DFT results

[HSE06] α-quartz silicon(IV) oxide, complex formed by F on the O site and the F interstitial, charge -1, spin 1/2, about C1 symmetry, nucleus: O with 2 Si at 1.61 to 1.65 Å, 1.65 Å from the atom with the most spin (remark: this charge is never the stable one): smallest-magnitude principal value of the ¹⁷O hyperfine tensor = -51.8 MHz, principal component of A(¹⁷O) with the second-largest magnitude = -52.2 MHz, ¹⁷O A-tensor eigenvalue of largest magnitude = -64.4 MHz, core-polarisation term of the isotropic ¹⁷O HFCC = 1.96 MHz
[HSE06] indium gallium zinc oxide (space group #10), Re on the Ga site, Ga and Zn ordered in rows, charge +3, spin 1/2, about Cs symmetry, nucleus: O with 1 Re at 1.79 Å, 1 Ga at 2.07 Å and 1 Zn at 2.22 Å, 1.79 Å from the atom with the most spin, mean of 2 alike: smallest-magnitude principal value of the ¹⁷O hyperfine tensor = 3.18 MHz, principal component of A(¹⁷O) with the second-largest magnitude = 5.26 MHz, ¹⁷O A-tensor eigenvalue of largest magnitude = -14.3 MHz, core-polarisation term of the isotropic ¹⁷O HFCC = 1.96 MHz
[HSE06] HfO2 (space group Pca21), vacancy of Hf next to a vacancy of O, charge -3, spin 1/2, on the O site with 3 Hf at a mean 2.10 Å, about C1 symmetry, nucleus: O with 2 Hf at 1.93 to 1.99 Å, 3.16 Å from the atom with the most spin (remark: the electron may be partly the host's own): smallest-magnitude principal value of the ¹⁷O hyperfine tensor = -8.80 MHz, principal component of A(¹⁷O) with the second-largest magnitude = -8.95 MHz, ¹⁷O A-tensor eigenvalue of largest magnitude = -13.3 MHz, core-polarisation term of the isotropic ¹⁷O HFCC = 0.96 MHz
[HSE06] α-aluminum(III) oxide, Cu on the Al site, charge 0, spin 1, about C3 symmetry, nucleus: O with 4 Al at 1.86 to 1.97 Å, 4.66 Å from the atom with the most spin, mean of 3 alike: smallest-magnitude principal value of the ¹⁷O hyperfine tensor = -0.24 MHz, principal component of A(¹⁷O) with the second-largest magnitude = -0.26 MHz, ¹⁷O A-tensor eigenvalue of largest magnitude = -2.63 MHz, core-polarisation term of the isotropic ¹⁷O HFCC = 0.57 MHz